First-principles data

We ran PET-OMat-S (machine-learned potential) on Cu5Rh2 in C2/c, #15 and found that its shear modulus (Hill average) is 51.62 GPa, its Young's modulus (Hill average) is 140.5 GPa, its Poisson's ratio (Hill average) is 0.360, its longitudinal speed of sound in a polycrystal is 4.900 km/s, its transverse speed of sound in a polycrystal is 2.289 km/s and its elastic Debye temperature is 329.7 K. When SrGa2S2Se2 in Cccm is calculated with hybrid DFT (HSE06), the calculated widest gap near the Fermi level is 3.250 eV and the calculated gap between filled and empty levels is 3.250 eV. We ran HSE06+D3(BJ) on S substituting for Cl (3-fold site) in NaAgCl6 in P-1 (1 in 24) (remark: doubtful: the result may have an error that comes from the set-up or the analysis) and found that its calculated widest gap near the Fermi level is 1.687 eV. We ran DFT (PBEsol) on ordered Hf0.5Ti0.5Pd2 in Cmmm, #65 (remark: doubtful: it relaxed to a cell whose proportions differ from the given one's by over 8%) and found that its formation energy is -0.71 eV/atom. We ran vdW-DF3-opt1 on a (1 0 0) slab of As2AuPdSr in P4/nmm, #129 (thickness t = 4.5 Å) (remark: doubtful) and found that its work function is 4.09 eV. We ran HSE06+D3(BJ) on a neutral Te vacancy (site 2 of 5) in Bi2Sb4Se4Te5 in P1 (30-atom cell, from the pure elements) (remark: doubtful: it includes the strain energy of another functional's geometry) and found that its formation energy is 2.15 eV. We ran HSE06+D3(BJ) on Au2CaGeS2Se2 in C2, #5 and found that its calculated widest gap near the Fermi level is 1.446 eV and its calculated gap between filled and empty levels is 1.446 eV. We ran HSE06+SOC on delafossite CuO2Y in R-3m, #166 and found that its calculated widest gap near the Fermi level is 4.088 eV and its calculated gap between filled and empty levels is 4.088 eV. Experimentally, CuO2Y (phase not stated) has an optical gap of 3.5 eV. When Zn_Mo in WC-type molybdenum mononitride (x_Zn = 5.56%) is calculated with DFT (r2SCAN), the lattice constant a is 2.862 Å, the lattice constant c is 2.839 Å, the mean distance from the doped site to its 6 nearest neighbours is 2.236 Å and the change in volume per atom is -0.067 %. When a substitutional bromine impurity at the arsenic site (6-fold site) in WAs2 (tungsten diarsenide) in #12 (with 8.33% bromine) is calculated with r²SCAN+SOC, the density of states within about 0.4 eV of the Fermi level is 0.447 states/eV per atom. We ran DFT (r2SCAN) on ordered Si0.5Ge0.125Sn0.375 in Cm, #8 and found that its volume is 25.7 Å³/atom. We ran HSEsol on a (0 0 1) slab of CuSn2Sr in Cmcm, #63 (thickness t = 4.5 Å) (remark: doubtful: it includes the strain energy of another functional's geometry) and found that its surface energy is 0.85 J/m2.